{"formula": "gaseous Mo(CO)4(PF3)", "case": "name: tetracarbonyl(trifluorophosphine)molybdenum", "xc": "ωB97X-D3(BJ)", "length of the shortest bond between central Mo and ligand C [angstrom]": 1.935, "maximum centre-to-ligand Mo–C distance [angstrom]": 2.060, "Mo–P distance [angstrom]": 2.333, "C-Mo-C bond angle (min.) [deg]": 88, "θ_max(C–Mo–C) [deg]": 178, "minimum bond angle θ(C–Mo–P) [deg]": 86}
{"formula": "gaseous Mo(MeCp)(NO)⁻", "case": "quartet, anion of: (methylcyclopentadienyl)(nitrosyl)molybdenum", "xc": "ωB97X-D3(BJ)", "length of the shortest bond between central Mo and ligand C [angstrom]": 2.433, "maximum centre-to-ligand Mo–C distance [angstrom]": 2.476, "Mo–N distance [angstrom]": 1.749, "MeCp-Mo-N angle [degrees]": 148}
{"formula": "gaseous MoCp(NH2)2⁺", "case": "triplet, cation of: diamido(cyclopentadienyl)molybdenum", "xc": "ωB97X-D3(BJ)", "remark": "a ground state's spin is unsure", "length of the shortest bond between central Mo and ligand C [angstrom]": 2.346, "maximum centre-to-ligand Mo–C distance [angstrom]": 2.427, "r(Mo-N) (center to ligand) [angstrom]": 1.907, "∠(Cp–Mo–N)_min [deg]": 124, "widest Cp-Mo-N bond angle [deg]": 130, "N–Mo–N valence angle [deg]": 106}
{"formula": "gaseous MoCpCl(CO)3⁺", "case": "doublet, cation of: tricarbonylchloro(cyclopentadienyl)molybdenum", "xc": "ωB97X-D3(BJ)", "length of the shortest bond between central Mo and ligand C [angstrom]": 2.041, "maximum centre-to-ligand Mo–C distance [angstrom]": 2.365, "Mo–Cl distance [angstrom]": 2.370, "C-Mo-C bond angle (min.) [deg]": 86, "θ_max(C–Mo–C) [deg]": 142, "minimum bond angle θ(C–Mo–Cl) [deg]": 76}